Computed values

According to harmonic transition-state theory on rev-vdW-DF2, dissociation of adsorbed cyclo[C(CHC)CCCHCHCH] into cyclo[C(CC)CCCHCHCH]* and H* on Mo(321) (remark: this method missed its lab check on barriers) has a log10 of the forward rate constant in s⁻¹ at 200 °C of 3.6, a log10 of the forward rate constant in s⁻¹ at 300 °C of 5.3, a log10 of the forward rate constant in s⁻¹ at 400 °C of 6.5 and a log10 of the backward rate constant in site⁻¹ s⁻¹ at 300 °C and unit coverages of 2.7.
According to harmonic transition-state theory on optB88-vdW//rev-vdW-DF2, the decomposition of surface-bound CCCC to 2 surface-bound C2 fragments on the Rh(111) facet (remark: the same calculation in rev-vdW-DF2 missed its lab check on barriers) has a log10 of the forward rate constant in s⁻¹ at 200 °C of -3.4, a log10 of the forward rate constant in s⁻¹ at 300 °C of -0.5, a log10 of the forward rate constant in s⁻¹ at 400 °C of 1.5 and a log10 of the backward rate constant in site⁻¹ s⁻¹ at 300 °C and unit coverages of 1.7.
At the harmonic transition-state theory on r2SCAN+rVV10//rev-vdW-DF2 level, the loss of one H atom from adsorbed CHC to the Ru(0001) surface, leaving C2* and H*, at a CO precoverage of 7.9 per nm² (1.02 nm² cell) (remark: the same calculation in rev-vdW-DF2 missed its lab check on clean surfaces' barriers) shows a log10 of the forward rate constant in s⁻¹ at 200 °C of -3.2, a log10 of the forward rate constant in s⁻¹ at 300 °C of -0.3, a log10 of the forward rate constant in s⁻¹ at 400 °C of 1.8 and a log10 of the backward rate constant in site⁻¹ s⁻¹ at 300 °C and unit coverages of 4.9.
At the harmonic transition-state theory on optB88-vdW//rev-vdW-DF2 level, the elementary step CHCCCHCHC* + * → CCHCHC* + CHC* on Ir(211) (remark: the same calculation in rev-vdW-DF2 missed its lab check on barriers) shows a log10 of the forward rate constant in s⁻¹ at 200 °C of 1.3, a log10 of the forward rate constant in s⁻¹ at 300 °C of 3.3, a log10 of the forward rate constant in s⁻¹ at 400 °C of 4.8 and a log10 of the backward rate constant in site⁻¹ s⁻¹ at 300 °C and unit coverages of 0.4.